{"compound": "MgMn₂Se₂Te", "space_group": "Imm2", "method": "TM", "remark": "not the ground state; doubtful: it includes the strain energy of another functional's geometry", "formation energy [eV/atom]": -0.50}
{"compound": "Cd2GaPN4", "space_group": "Pmn21", "method": "PET-OMat-S (machine-learned potential)", "formation energy [eV/atom]": -0.20}
{"compound": "HfMoInN", "space_group": "P3̄m1", "method": "r2SCAN+D3(BJ)-ATM", "formation energy [eV/atom]": -0.62}
{"compound": "Y2IrNiB2N2", "space_group": "P-4m2", "method": "MACE-MPA-0 (machine-learned potential)", "formation energy [eV/atom]": -1.21}